ferroelectric LiNbO3 (space group R3c), tantalum interstitial, atoms exchanged with reservoirs of the pure elements by HSE06 (remark: a lower state may be missing; the guest may have taken a host atom's site; a hybrid suits this metal reservoir poorly; not checked against measurements) → formation energy with Fermi level at valence band top (charge +4) -15.23 eV
third transition state in the aqueous cleavage of the Si-Si bond of Si(SiH3)(PH2)(OH)-SiH3 (a cluster model of silicon with phosphorus) by OH⁻, 3 further explicit waters, etchant at 1 mol/L, associative path; at this point: H transfer by B3LYP-D4/C-PCM → Si-Si distance (bond to the leaving group) 4.067 Å, magnitude of the imaginary frequency 1035 cm-1
β-Si3N4 (0001) surface with NH2 and NH densities of 6.0 and 6.0 nm⁻², respectively, reaction N-H* + Hf(OtBu)4 → N-Hf(OtBu)3* + tBuOH (first ligand exchange), 1.50 nm² surface cell by transition-state theory on r²SCAN+rVV10 (remark: this method missed its lab check on barriers) → log10 of the rate constant of crossing the barrier in s⁻¹ (from the adsorbed state, 100 °C) 2.9, log10 of the rate constant of crossing the barrier in s⁻¹ (from the adsorbed state, 200 °C) 5.0, log10 of the rate constant of crossing the barrier in s⁻¹ (from the adsorbed state, 300 °C) 6.3, log10 of the rate constant of crossing the barrier in s⁻¹ (from the adsorbed state, 400 °C) 7.3
loss of one H atom from adsorbed C2H2 to the Pt(111) surface, leaving CHC* and H* by rev-vdW-DF2 (remark: this method missed its lab check) → activation barrier from the adsorbed reactant 1.30 eV, energy of the transition state relative to the gas-phase reactant -1.41 eV
Cu (space group Fm-3m), adsorbed H* on the (111) facet, H adsorbed mid-terrace on unreconstructed vicinal (332), coordinated to 2 terrace Cu, close-packed B-type steps (triangular microfacet), terrace width 11.7 Å, one H per 7.6 Å of step by RPBE on rescaled PBEsol geometries (remark: not checked against measurements; sensitive to the k-mesh) → energy relative to its best terrace site 0.13 eV
LiCaSn (space group P-6m2), r2SCAN structure by PBEsol + Boltzmann transport with a constant relaxation time (remark: the same calculation in r2SCAN missed its lab check on Hall coefficients for a constant mean free path) → ordinary weak-field Hall coefficient at 295 K (negative if electron-like) (field along a) 20.0 ×10⁻¹⁰ m³/C, ordinary weak-field Hall coefficient at 295 K (negative if electron-like) (field along c) 16.0 ×10⁻¹⁰ m³/C, ordinary weak-field Hall coefficient at 295 K (negative if electron-like) (averaged over directions) 18.7 ×10⁻¹⁰ m³/C
Ti5Si3 (space group P63/mcm), (10-10) surface, outer planes as cut: Ti2/Ti2/Ti2Si2/Ti2 at depths of 0.0/0.5/2.2/3.8 Å by r²SCAN+rVV10//rev-vdW-DF2 (remark: not checked against measurements) → surface energy (at mid-range chemical potentials) 3.3 J/m²
Si_3≡C• defect near the interface of SiO2 on the polar faces of 4H-SiC, 0.8 Å into the 4H-SiC from interface 2, the C face, (000-1), of 4H-SiC against SiO2, total charge 0, reaction: C-H + H′2 → C-H′ + HH′ by HSE06 + transition-state theory with a kT/h prefactor (remark: one path at one site in one model; this method missed its lab check) → log10 of the zero-point-corrected forward rate per second (at 125 °C) -31.7, log10 of the zero-point-corrected forward rate per second (at 400 °C) -13.2, log10 of the zero-point-corrected reverse rate per second (at 125 °C) -31.4, log10 of the zero-point-corrected reverse rate per second (at 400 °C) -13.1